Formula	Space group	Theory	avg. on-site spring constant k of Ag [N/m]	avg. on-site spring constant k of Al [N/m]	avg. on-site spring constant k of Cr [N/m]	avg. on-site spring constant k of S [N/m]
Ag2AlCr2S6	C2/m, no. 12	r²SCAN	83	148	178	153